DD-PBE0 on HSE06 geometries run on AlN, Si–Y defect pair (Si_Al–Y_Al), charge 0, spin 1/2, about C1 symmetry, nucleus: Al with 4 N at 1.88 to 1.90 Å, 5.28 Å from the atom with the most spin (remark: the isotropic part lacks core polarization) finished: ²⁷Al Fermi contact coupling A_iso = 26.1 MHz, ²⁷Al dipolar hyperfine coupling b (A∥ = a_iso + 2b) = 1.02 MHz